the reaction MoH(cyclo[CCHCHCHCH])(CO)3* → MoH(CO)3* + cyclo[CCHCHCHCH]* on Mo(110) | rev-vdW-DF2 (remark: the barrier may be far too high, as the path may not begin at the reactant's lowest pose) | Mo-C distance in the transition state (breaking bond): 2.93 Å | magnitude of the transition state's imaginary frequency (rigid slab): 63 cm-1 | net Bader charge on the adsorbate in the transition state: -2.87 e | zero-point correction to the forward barrier: -0.02 eV